## Zn₃TiSi [P4/nmm, tetragonal]
r²SCAN results
modulus of rigidity: 27 GPa
Young's modulus of elasticity: 76 GPa

## Al₂CO [Pna2₁, orthorhombic]
r²SCAN results
modulus of rigidity: 92 GPa
Young's modulus of elasticity: 233 GPa

## MoB2 [R-3m]
r²SCAN results
modulus of rigidity: 202 GPa
Young's modulus of elasticity: 498 GPa
measured: MoB2 (phase not stated): Young's modulus 569 GPa

## Mg₆Li₈Rb₅H₈F₁₇ [Cmmm, orthorhombic]
r2SCAN+rVV10 results
modulus of rigidity: 49 GPa
Young's modulus of elasticity: 118 GPa

## ReTa₅Cs₆OCl₄F₃₀ [P1, triclinic]
r2SCAN+rVV10 results
modulus of rigidity: 7 GPa
Young's modulus of elasticity: 18 GPa

## Y2Bi2O7 [P21]
r²SCAN results
modulus of rigidity: 51 GPa
Young's modulus of elasticity: 132 GPa

## Sn₇BaS₈ [Cm, monoclinic]
r2SCAN+rVV10 results
modulus of rigidity: 18 GPa
Young's modulus of elasticity: 45 GPa

## Ge₃Si₂As [R3̄m, rhombohedral]
r2SCAN+D4 results
modulus of rigidity: 40 GPa
Young's modulus of elasticity: 95 GPa

## Ta₅TiB₁₂ [R3̄m, rhombohedral]
r²SCAN results
modulus of rigidity: 227 GPa
Young's modulus of elasticity: 547 GPa

## HfScBiSrO₆ [Pc, monoclinic]
r²SCAN results
modulus of rigidity: 75 GPa
Young's modulus of elasticity: 183 GPa

## Al₂Au₂SrBa₂O₅ [I2₁2₁2₁, orthorhombic]
r²SCAN results
modulus of rigidity: 36 GPa
Young's modulus of elasticity: 93 GPa

## AcKS₂ [Fd3̄m, cubic]
r2SCAN+rVV10 results
modulus of rigidity: 25 GPa
Young's modulus of elasticity: 61 GPa